| compound | system | method | Wiberg bond order between the central W and the leaving N | charge of the central W in Knizia's intrinsic atomic orbital scheme [e] | charge of the departing N atom in the intrinsic atomic orbital basis [e] |
|---|---|---|---|---|---|
| third intermediate in the aqueous cleavage of the W-N bond of WO2(OH)-NHWO2OH (a cluster model of the oxidised surface of a nitride of W) by HO2⁻ (keeping its O-O bond) | 3 further explicit waters, etchant at 1 mol/L, a path on which the metal first binds the new group; at this point: with the bond whole and a new group other than water on the metal | ωB97M-V/SMD//B3LYP-D4 | 0.48 | 2.05 | -0.93 |